DFT results

Task: estimate the BSE on r2SCAN result for rhombohedral K2O3Sn2 [No. 166].
Answer: O K-edge linear dichroism 1.72 Mb and BSE core-exciton binding energy of the first O K-edge peak 0.1 eV

Q: What does BSE on r2SCAN give for BaDy2O4 [No. 62]?
A: The O K-edge linear dichroism is 0.92 Mb and the BSE core-exciton binding energy of the first O K-edge peak is -0.7 eV.

Q: What does BSE on r2SCAN give for Hf3O8Sn [No. 1]?
A: The O K-edge linear dichroism is 1.91 Mb and the BSE core-exciton binding energy of the first O K-edge peak is 0.2 eV.

Task: estimate the BSE on r2SCAN result for BeO2Zn [No. 33].
Answer: O K-edge linear dichroism 1.16 Mb and BSE core-exciton binding energy of the first O K-edge peak -1.4 eV

Q: What does BSE on r2SCAN give for HfTeO5 [C2/c]?
A: The O K-edge linear dichroism is 4.61 Mb and the BSE core-exciton binding energy of the first O K-edge peak is 1.3 eV.

Q: What does BSE on r2SCAN give for orthorhombic Ba2O4Si?
A: The O K-edge linear dichroism is 1.70 Mb and the BSE core-exciton binding energy of the first O K-edge peak is 0.7 eV.

Q: What does BSE on r2SCAN give for CdGe2O5 [No. 2]?
A: The O K-edge linear dichroism is 1.71 Mb and the BSE core-exciton binding energy of the first O K-edge peak is -1.6 eV.

Task: estimate the BSE on r2SCAN result for Ba2CeO6Pb [No. 148].
Answer: O K-edge linear dichroism 0.159 Mb and BSE core-exciton binding energy of the first O K-edge peak 0.8 eV